Simulation summary

r2SCAN+rVV10 predicts that La2SnBi in Cmcm, #63 has a V/N of 34 A^3/atom. r2SCAN+rVV10 predicts that 2H-AuAlO2 in P63/mmc has a V/N of 11 A^3/atom. PBEsol predicts that Rb6BaBi4Hf4O18 in P2/m, #10 has a V/N of 18 A^3/atom. BEEF-vdW gives CaNdTl2 in P4/mmm, #123 a V/N of 31 A^3/atom. r2SCAN predicts that NaTiAl2B4 in P63/mmc, #194 has a V/N of 12 A^3/atom. HSE06+D3 gives Hg2SO3F4 in P21 a V/N of 14 A^3/atom. r2SCAN predicts that 2H-Ge0.5Si0.5 has a V/N of 21 A^3/atom. r2SCAN+U+rVV10 gives Co16MoO6(TeO4)(TeO6)3(TeO3)3 in P1, #1 a V/N of 12 A^3/atom. r2SCAN gives Li2PdSn in F-43m, #216 a V/N of 16 A^3/atom. r2SCAN predicts that ScRuB2 in Pnma, #62 (without spin polarization) has a V/N of 11 A^3/atom. r2SCAN gives Ge2S3 in P-31m, #162 a V/N of 26 A^3/atom. r2SCAN predicts that TlBaBiTeO6 in F-43m, #216 has a V/N of 15 A^3/atom. r2SCAN gives SrTh2N3 in P-3m1, #164 a V/N of 18 A^3/atom. r2SCAN predicts that ScHf4Ti2N8 in C2/m, #12 has a V/N of 12 A^3/atom. r2SCAN predicts that Hg2Sc4N3 in P-3m1 has a V/N of 15 A^3/atom. r2SCAN gives Pd2Cu in P63/mmc a V/N of 14 A^3/atom.